Computed values

| crystal | space group | method | result |
|---|---|---|---|
| Cr3Si-type Ti3Pt | - | DFT-PBEsol | formation enthalpy -0.68 eV atom⁻¹ |
| TiCuAl2 | P4/mmm, tetragonal | MACE-MPA-0 (machine-learned potential) | C44 105.1 GPa; ν (Hill average) 0.245; polycrystalline longitudinal elastic wave velocity vl 7.015 km s⁻¹; transverse elastic wave velocity in the polycrystal 4.074 km s⁻¹; θD from elastic constants 550.7 K |
| Zn2Pb | Fm-3m, cubic | PET-OMAD-S (machine-learned potential) | atomic volume 22.8 Å³/atom |
| ordered Mg0.5Cd0.5Se | P3m1, trigonal | DFT-PBE | atomic volume 28.4 Å³/atom |
| NaCl-type rubidium hydride | - | DFT-PBEsol | ν (Hill average) 0.205; polycrystalline longitudinal elastic wave velocity vl 2.984 km s⁻¹; transverse elastic wave velocity in the polycrystal 1.817 km s⁻¹; θD from elastic constants 201.7 K |
| Ta3InC | Pm-3m, cubic | rev-vdW-DF2 | N(E) within ~0.2 eV of EF 1.397 states/eV per atom; shear modulus (VRH average) 2.59 GPa; modulus of elasticity (Hill average) 7.72 GPa; C11 203.8 GPa; C12 202.2 GPa; C44 5.42 GPa |
| B2PN | Cm, monoclinic | PET-OMAD-S (machine-learned potential) | atomic volume 8.6 Å³/atom |
| RbLaS2 | R-3m, rhombohedral | DFT-PBEsol | C33 61.20 GPa; C44 22.07 GPa; ν (Hill average) 0.262; polycrystalline longitudinal elastic wave velocity vl 4.212 km s⁻¹; transverse elastic wave velocity in the polycrystal 2.393 km s⁻¹; θD from elastic constants 255.7 K |